First-principles data

When the CuAu(101)/N-terminated tungsten carbide-type tantalum nitride (0001) interface is calculated with r²SCAN+rVV10, the reversible work per unit area to separate the interface into two free surfaces is 1.98 J m⁻², the effective work of adhesion min(W_sep, 2γ_metal) is 1.98 J m⁻², the angle of contact is 66 degrees and the metal–substrate distance is 1.89 Å.
We ran r²SCAN+rVV10 on a trinickel silicide (111) (Pm-3m)/yttrium oxyfluoride (0001) (R-3m) stack (remark: this method failed a lab check: work of separation) and found that its work per unit area to separate the interface into two free surfaces is 0.47 J m⁻².
When a BaAgP(10-10) (P6_3/mmc)/magnesium metavanadate (001) (C2/m) stack is calculated with r²SCAN+rVV10, the work per unit area to separate the interface into two free surfaces is 1.08 J m⁻², the closest atomic contact across the interface is 2.23 Å and the interface dipole is -0.63 eV.
We ran r²SCAN+rVV10 on a calcium tungstate (001) (I4_1/a)/cesium tellurium chloride (100) (Fm-3m) stack and found that its work per unit area to separate the interface into two free surfaces is 0.23 J m⁻², its closest atomic contact across the interface is 3.02 Å and its interface dipole is 1.06 eV.
When an aluminum phosphide (110) (F-43m)/rubidium pentasulfide (001) (P2_12_12_1) stack is calculated with r²SCAN+rVV10, the work per unit area to separate the interface into two free surfaces is 0.40 J m⁻², the closest atomic contact across the interface is 2.38 Å and the interface dipole is 1.61 eV.
We ran r²SCAN+rVV10 on a molybdenum disilicide (001) (I4/mmm)/strontium stannate (001) (Pnma) stack (remark: this method failed a lab check: work of separation) and found that its work per unit area to separate the interface into two free surfaces is 2.65 J m⁻².
When Pnma Co2Si(100) on I4/mmm Bi2O2Se(112) is calculated with r²SCAN+rVV10 (remark: this method failed a lab check: work of separation), the work per unit area to separate the interface into two free surfaces is 2.15 J m⁻².
We ran r²SCAN+rVV10 on a Cu6Sn5(001) (C2/c)/YGe(001) (Cmcm) stack and found that its work per unit area to separate the interface into two free surfaces is 1.91 J m⁻², its closest atomic contact across the interface is 2.29 Å and its junction contact potential is 1.18 eV.
We ran r²SCAN+rVV10 on the copper(001)/zinc tungstate (010) interface (remark: this method failed a lab check: a work of adhesion's change between two substrates) and found that its reversible work per unit area to separate the interface into two free surfaces is 0.96 J m⁻², its effective work of adhesion min(W_sep, 2γ_metal) is 0.96 J m⁻² and its angle of contact is 122 degrees.
When a Ti5Si4(001) (P4_12_12)/hafnium nitride (100) (Fm-3m) stack is calculated with r²SCAN+rVV10, the work per unit area to separate the interface into two free surfaces is 2.39 J m⁻², the closest atomic contact across the interface is 2.05 Å and the junction contact potential is 1.49 eV.
We ran r²SCAN+rVV10 on P63/mmc Pt2Si3(0001) on R-3m RbDyS2(0001) (remark: this method failed a lab check: work of separation) and found that its work per unit area to separate the interface into two free surfaces is 0.37 J m⁻².
When a lanthanum oxide (110) (Ia-3)/Si3Ge(112) (P-4m2) [diamond structure (110)] stack is calculated with r²SCAN+rVV10, the work per unit area to separate the interface into two free surfaces is 1.91 J m⁻², the closest atomic contact across the interface is 1.70 Å and the interface dipole is -3.73 eV.